{"formula": "As1 In3 S2", "sg": "Immm", "xc": "PBEsol", "softest optical mode frequency at q = 0 (negative if unstable) [1/cm]": 58.74}
{"formula": "Al2 Mg1 O6 Sn1", "sg": "P-3m1", "xc": "PET-OMat-S+D3(BJ) (machine-learned potential)", "softest optical mode frequency at q = 0 (negative if unstable) [1/cm]": -91.02}